Computed values

Q: What does r2SCAN give for an O vacancy with added H and Cl near the interface of nitrided SiO2 on the polar faces of 4H-SiC (depth 0.9 Å in the nitrided amorphous SiO$_{2}$ from interface 1 with the Si-face (0001) 4H-SiC) (remark: one site in one model; not checked against measurements)?
A: The energy to remove the bound H and Cl as free atoms at constant charge 0 is 6.31 eV, the binding energy (positive if bound) relative to a free H atom and a free Cl atom (Fermi level at the VBM of 4H-SiC) is 6.31 eV, the binding energy (positive if bound) relative to a free H atom and a free Cl atom (Fermi level at mid-gap of 4H-SiC) is 6.31 eV and the binding energy (positive if bound) relative to a free H atom and a free Cl atom (Fermi level at the CBM of 4H-SiC) is 6.31 eV.